With GGA-PBEsol, we obtain for the (010) surface of ScAsTe [Pnma] (7.8 Å film) a work function Φ of 4.44 eV.

Calculations on an IrCo8(001) slab [I4/mmm] (3.5 Å thick film) with r²SCAN yield a work function Φ of 4.59 eV.

Calculations on an YTiNbIr2(100) slab [I-4m2] (6.5 Å thick film) with GGA-PBEsol yield a work function Φ of 4.15 eV.

Calculations on a film, in (100) orientation, of Ta4Co5 (approximately 12 Å thick, {110} in cubic notation, with nickel replacing the outermost cobalt) with rev-vdW-DF2 yield a work function Φ of 4.46 eV.

With HISS, we obtain for the (001) surface of NiAu2 [C2/m] (13.4 Å film) (remark: doubtful) a work function Φ of 4.73 eV.

Calculations on a substitutional Te impurity at the S site (next to 3 Sn) in a sheet of TaSn2S4Se2 (substituted fraction x = 1/12) with WC (remark: doubtful) yield a work function Φ of 5.51 eV.

Calculations on a Rh2Si(100) slab [Pnma] (10.7 Å thick film) with SCAN+rVV10 yield a work function Φ of 4.52 eV.

With GGA-PBEsol, we obtain for the (10-10) surface of ZrTiGe [P-62m] (18.3 Å film) a work function Φ of 3.69 eV.

With r²SCAN, we obtain for a LaSc2Ga4(010) slab [Immm] (8.3 Å thick film) a work function Φ of 3.67 eV.

With TM, we obtain for a film, in (001) orientation, of WMoIrAg (approximately 10 Å thick, indexed in the ordered unit cell, with Nb on the outermost Mo sites) a work function Φ of 3.78 eV.

Calculations on a Ni2AuIn2(101) slab [P4/mbm] (12.0 Å thick film) with AM05 yield a work function Φ of 4.12 eV.

Calculations on the (100) surface of Ti2Ni2CuAl5 [P4/mbm] (17.4 Å film) with GGA-PBEsol yield a work function Φ of 4.39 eV.

Calculations on an isolated sheet of ScHfTe4 [P2/m] (number of layers: 2) with HSE12 yield a work function Φ of 5.88 eV.

Calculations on an Ag2Cu7(11-20) slab [P-31m] (9.1 Å thick film) with GGA-PBEsol yield a work function Φ of 4.61 eV.

Calculations on a CoCu2Al4(100) slab [C2/m] (12.5 Å thick film) with r²SCAN+rVV10 yield a work function Φ of 4.24 eV.

Calculations on the (101) surface of TaMoN [P4/nmm] (8.6 Å film) with r²SCAN yield a work function Φ of 4.62 eV.

With r²SCAN, we obtain for an Ag7Cu2(100) slab [C2/m] (17.3 Å thick film) a work function Φ of 4.17 eV.

With HSE, we obtain for a RuWO5(100) slab [Pmma] (5.8 Å thick film) a work function Φ of 4.77 eV.

Calculations on the (100) surface of Fe2Co3Ni4 [C2/m] (10.0 Å film) with LDA yield a work function Φ of 4.86 eV.

Calculations on a Ti2Co2Pd(101) slab [P4/mbm] (5.3 Å thick film) with HSE yield a work function Φ of 3.79 eV.

Calculations on an YZr4Ru5(101) slab [P4/mmm] (9.6 Å thick film) with r²SCAN yield a work function Φ of 3.51 eV.

Calculations on a ThFe2Si2(100) slab [I4/mmm] (6.0 Å thick film) with r²SCAN (remark: doubtful) yield a work function Φ of 4.04 eV.

Calculations on a rhombohedral Ni3Se2(10-10) slab (10.3 Å thick film) with MS1 yield a work function Φ of 4.89 eV.

With HSEsol, we obtain for an Au4Cu5Zn(010) slab [C2/m] (7.7 Å thick film) a work function Φ of 4.68 eV.